Calculated properties

Q: What does r2SCAN give for the (001) face of YbIrIn₅ (P4/mmm) (outermost layer a half-occupied layer of Ir, subsurface 2 In)?
A: The average surface stress (f_xx + f_yy)/2 (positive in tension) is -1.1 N/m.

Q: What does HSE06 give for the (010) face of ordered Hf₀.₂₅Ti₀.₇₅O₂ (P-1) (outermost layer O, subsurface O, O, O and Hf, from the bulk band edges)?
A: The electron affinity is 4.32 eV.

Task: estimate the r2SCAN result for the (100) face of double perovskite Ba₂MgWO₆ (outermost layer a half-occupied layer of Ba, subsurface O).
Answer: E_SS − E_V (filled surface states) 0.19 eV and average surface stress (f_xx + f_yy)/2 (positive in tension) 2.5 N/m

Q: What does r2SCAN give for the (10-2) face of monoclinic La₂SiO₅ (outermost layer O, subsurface O and O)?
A: The perpendicular relaxation of the outermost oxygen atoms away from the slab's central plane is -0.09 Å.

Q: What does HSE06 give for Mg replacing In in ZnInGeAs₃ (Cm)?
A: The acceptor ionization energy (0/-) is 0.05 eV and the (0/-) CTL below the CBM is 0.26 eV.

Task: estimate the r2SCAN result for the (001) face of CoIn₃ (P4₂/mnm) (outermost layer In, subsurface CoIn).
Answer: γ_surf 0.99 J/m2

Q: What does r²SCAN+rVV10 with HSE06 band edges give for a Ga vacancy defect in Ba₂GaGeN (P2₁/m) (under the most favorable growth conditions for the defect) (remark: further charges may be stable)?
A: The defect formation enthalpy with the Fermi energy at midgap is 1.33 eV.

Q: What does r2SCAN give for the complex formed by an interstitial H atom and Al replacing Si in HfSiO₄ (I4₁/amd)?
A: The (+/0) CTL above the VBM is -0.56 eV and the (0/2-) CTL above the VBM is 4.39 eV.

Task: estimate the r2SCAN result for the (110) surface of MnSc2S4 (Fd-3m) (ending in half a plane of S over half a plane of Sc, half a plane of S and MnScS2).
Answer: E_SS − E_V (filled surface states) 0.59 eV and average surface stress (f_xx + f_yy)/2 (positive in tension) -0.2 N/m

Task: estimate the r2SCAN result for Hf₆C₄As (Cmcm).
Answer: computed band-gap energy 0.00 eV

Q: What does HSE06 give for Sr on Zr's site in monoclinic ZrO2 (P21/c)?
A: The defect magnetic moment μ in the q = -2 state is 0 Bohr magnetons.

Q: What does r²SCAN with HSE06 band edges give for a Sn vacancy defect in beta-SnB₄O₇ (under the most favorable growth conditions for the defect) (remark: further charges may be stable)?
A: The defect formation enthalpy with the Fermi energy at midgap is -0.07 eV.